Calculated properties

With RPBE, we obtain for the (10-10) surface of Mn3Ir (P63/mmc) (8.9 Å film) (remark: doubtful) a density of states N(E) averaged over approximately E<sub>F</sub> ± 0.2 eV of 1.002 states/eV per atom.
With HSE06, we obtain for Te at the Se position (site 4 of 4) in InGa<sub>3</sub>Se<sub>4</sub> (P3m1) (substituted fraction x = 1/16) a calculated largest eigenvalue gap in the neighborhood of the Fermi level of 1.485 eV and a calculated highest occupied to lowest unoccupied eigenvalue gap of 1.485 eV.
Calculations on an atomically thin sheet of InSb<sub>3</sub>Se<sub>4</sub>TeS with PBEsol yield a formation energy of -0.2 eV/atom.
With PBEsol, we obtain for In at the Sb position in rocksalt tin antimonide (Fm-3m) (substituted fraction x = 1/16) a density of states N(E) averaged over approximately E<sub>F</sub> ± 0.4 eV of 0.481 states/eV per atom.
With PBEsol, we obtain for FeCo<sub>4</sub>(1 1 0) surface (I4/mmm) (thickness t = 3.5 Å) a vacuum work function of 4.7 eV.
Calculations on In<sub>2</sub>SeS(1 0 0) surface (Pmn2<sub>1</sub>) (thickness t = 8.1 Å) with PET-OMat-S (machine-learned potential) yield a surface energy per unit area of 0.3 J/m2.
Calculations on the (110) surface of Ba2Te3 (I41md) (4.7 Å film) with PBE yield a calculated band gap of 1.2 eV.
With PET-OMat-S (machine-learned potential), we obtain for TiTaCo<sub>6</sub> (P4/mmm) an average volume per atom of 12 Å³/atom.
Calculations on Sb at the Ge position in GeSi<sub>7</sub> (P3m1) (substituted fraction x = 1/4) with PBEsol yield a substitution energy E<sub>sub</sub> of 1.0 eV.
With PBE, we obtain for Li<sub>2</sub>TaNbO<sub>6</sub> (C2) (remark: doubtful) an electron effective mass of 4.06 m_e.
Calculations on a neutral vacancy on the S sublattice (next to 3 Mo) in TaMoS<sub>2</sub>Se<sub>2</sub> (P3m1) (supercell size: 24 atoms) with PBE+D3(BJ) yield an average nearest-neighbor outward relaxation at the defect site of -0.018 Å and a max. displacement of host atoms of 0.072 Å.
With r2SCAN+rVV10, we obtain for an atomically thin sheet of Bi<sub>5</sub>SbSeTe<sub>8</sub> (Cm) (2-layer slab) an electron affinity (EA) of 4.5 eV.
With PBE0, we obtain for N at the O position (site 3 of 5) in Sc<sub>4</sub>Y<sub>2</sub>O<sub>9</sub> (R3) (doped with 11.1% nitrogen) a calculated highest occupied to lowest unoccupied eigenvalue gap of 3.332 eV, a net spin magnetisation per cell of 1 μB and a maximum atom-resolved spin moment of 0.661 μB.
Calculations on a thin (110)-oriented layer of ScAg (film thickness ~10 Å) with PBEsol yield a vacuum work function of 3.7 eV.
With PBE, we obtain for W<sub>3</sub>Mo<sub>2</sub>(1 0 0) surface (C2/m) (thickness t = 13.0 Å) a vacuum work function of 4.3 eV.
With LDA, we obtain for δ-WN (P-6m2) a density of states N(E) averaged over approximately E<sub>F</sub> ± 0.4 eV of 0.499 states/eV per atom.